Computed values

compound & symmetry & functional & result \\
\hline
Sr$_2$CuO$_2$(OH)$_2$ & C2/m & r2SCAN & volume 13.8 Å^3/atom \\
K$_2$Be$_2$MnS$_4$ & C2/c & r2SCAN & maximum local magnetic moment 3.91 μB; saturation magnetic polarisation J$_s$ 0.00 T; energy of the lowest non-ferromagnetic order relative to the ferromagnetic state -324 meV per magnetic atom \\